Sn$_2$W$_2$S$_3$Se$_5$ [No. 156] by HSE06 hybrid DFT → near-Fermi-level density of states (DOS, window half-width ≈ 0.4 eV) 0.172 states/eV per atom